At the HSE06 (on a learned potential's structures, which DFT didn't relax again where its forces were small, with any size correction from that potential's own relaxations, and in HSE06's lattice) level, Lu2GeO5 (#58) (ion: Cu, by: interstitial, directions: 1) (remark: here with no correction for the supercell's size) shows a lowest barrier to long-range interstitial Cu migration with the HSE06 hybrid functional of 2.05 eV.